Calculated properties

Cd2Zn3Te5 (space group I-4m2) / LDA / modulus of rigidity (Hill average) 18.32 GPa / VRH-averaged elastic modulus E 49.18 GPa / C11 81.83 GPa / C12 29.63 GPa
Li₄SO₃ (space group P3m1) / PBE / max. Γ phonon freq. (computed cell) 740.3 cm⁻¹
hexagonal FeSe / PBE / density of states within about 0.2 eV of the Fermi energy 1.106 states/eV per atom / mean magnitude of the group velocity on the Fermi surface 2.981 10⁵ m/s / degree of spin polarisation around E_F -42.99 % / largest atomic spin magnetic moment 2.287 Bohr magnetons
La2YNbO7 (space group Ama2) / SevenNet-0 (machine-learned potential) / ΔH_f -3.32 eV atom⁻¹
GaAl5P3As3 (space group P3m1), neutral P interstitial, 48-atom cell / PBEsol (remark: doubtful) / largest atomic spin magnetic moment 0.142 Bohr magnetons
PtNiAl₂ (space group P2₁) / PBEsol / cell volume per atom 13.3 Å³ per atom
FeB-type TiSi(100) slab (space group Pnma), film thickness 9.8 Å / r²SCAN (remark: doubtful: it includes the strain energy of another functional's geometry) / E_surf 2.44 J/m^2
HfTiS₄ (space group P2/m) / PBEsol (remark: doubtful: the gap is so narrow that the bands may be inverted) / electron effective mass 0.58 m0
MoCoSi (space group F4̄3m), Ru_Co, 25% Ru-doped / revPBE (remark: doubtful) / density of states within about 0.4 eV of the Fermi energy 0.804 states/eV per atom
GeCS₄ (space group I4̄), Sb_Ge, 1 out of 5 / WC / total spin moment per cell 1 Bohr magnetons / largest atomic spin magnetic moment 0.109 Bohr magnetons
Ga2AlBAs4 (space group Pm) / HSE06@PBE / computed band gap 1.16 eV
NaZnAs (space group P4/nmm), Pb_Zn, 1 out of 8 / LDA (remark: doubtful: it includes the strain energy of another functional's geometry) / ΔE_sub 1.98 eV